We ran r2SCAN meta-GGA on SrPtGa2Si [I4mm] (at 2.5 GPa) and found that its unit-cell edge length a is 4.266 Å, its c lattice constant is 10.58 Å, its mass density is 7.767 g/cm3, its average nearest-neighbor distance is 2.595 Å, its min. Si–1NN distance is 2.374 Å and its d_max from Si to its first coordination shell is 2.649 Å. We ran DFT-LDA on RuAlCo [Pmm2] (remark: not the ground state; doubtful: it includes the strain energy of another functional's geometry) and found that its formation energy per atom is -0.33 eV per atom. We ran r2SCAN meta-GGA on Sn5C4O [Immm] and found that its density of states within about 0.2 eV of the Fermi energy is 0.130 states/eV per atom, its Voigt–Reuss–Hill shear modulus is 93.54 GPa, its E_VRH is 231.6 GPa, its Poisson's ratio νH in the Hill approximation is 0.238, its longitudinal wave velocity of the polycrystalline aggregate is 5.876 km s⁻¹ and its polycrystalline transverse sound velocity is 3.446 km s⁻¹. We ran r2SCAN meta-GGA on monoclinic Y4CoRhPd [No. 10] and found that its mass density is 6.638 g/cm3, its average nearest-neighbor distance is 2.912 Å, its unit-cell edge length a is 8.307 Å, its b is 4.791 Å, its c lattice constant is 8.320 Å and its angle between the a and c axes of the conventional cell is 109.5 °. When hexagonal HfZrCu2Ga2 [No. 187] (P-6m2 ordering, 25% unlike pairs) is calculated with GGA-PBEsol, the density of states within about 0.4 eV of the Fermi energy is 0.525 states/eV per atom. We ran MACE-MPA-0 (machine-learned potential) on tetragonal Sc2Cu9Ga [No. 123] (using the Sc2Co9Ga cell parameters) and found that its bulk elastic modulus is 189 GPa. When rhombohedral Ti2Ta5 [No. 166] (uniaxial [11-20] strain of -1%) is calculated with r2SCAN meta-GGA, the density of states within about 0.2 eV of the Fermi energy is 1.578 states/eV per atom, the strain energy per atom is 0.639 meV per atom and the uniaxial normal stress (compression negative) is -1.213 GPa. When hexagonal TiCo7 [No. 187] is calculated with r2SCAN meta-GGA (remark: doubtful), the density of states within about 0.2 eV of the Fermi energy is 0.893 states/eV per atom, the spin polarisation in the vicinity of the Fermi level is -69.71 % and the largest local spin magnetic moment μ_spin is 1.883 μ_B.